Hf(HCl)(NH2)Cp2Cl adsorbed on Hf/N-terminated HfN(100)
functional: rev-vdW-DF2
remark: an adsorbate's ring lies on the surface, and has nearly left its metal; some starts fell apart, so it may be short-lived
nearest surface N distance from adsorbate Hf: 2.17 angstrom
shortest Hf_ads–Hf_surf distance: 2.99 angstrom
nearest surface Hf distance from adsorbate C: 2.37 angstrom
nearest surface Hf distance from adsorbate Cl: 2.66 angstrom
nearest surface Hf distance from adsorbate N: 2.26 angstrom
maximum C-C bond length within the adsorbate: 1.50 angstrom